First-principles data

Be4SeO3 in P-43m by r²SCAN+D4 → static ε_r 11.9
Ca2TlIO6 in R3 by r²SCAN+D3(BJ) → static ε_r 11.0